DFT results

Q: What does Stillinger-Weber (force field) give for Cd6ZnHg3Se2Te8 (C2, monoclinic)?
A: The G_H is 19.73 GPa, the E_VRH is 51.71 GPa, the largest normal-mode wavenumber at the simulation cell's Brillouin-zone center is 251.6 cm-1, the ΔH_mix relative to Cd3Hg2SeTe4 (I-4m2) and Cd3Zn2SeTe4 (I-4m2) is 0.615 meV/atom, the ν_H is 0.311 and the longitudinal acoustic velocity (polycrystalline average) is 3.313 km s⁻¹.